First-principles data

* orthorhombic K3B3O4(OH)4·2H2O (Cmc21, no. 36): DFT (r2SCAN) ΔHf -1.79 eV atom⁻¹